Simulation summary

Crystal  Space group  Theory  Result
Ru3Zr5  #123  PBEsol  elastic constant C33 236.7 GPa; elastic constant C44 67.97 GPa; Poisson's ratio (Hill average) 0.308; longitudinal speed of sound in a polycrystal 5.409 km/s; transverse speed of sound in a polycrystal 2.851 km/s; elastic Debye temperature 361.8 K
Al2Ca2CdGa2Zn3  #5  PBEsol  energy of formation -0.31 eV/atom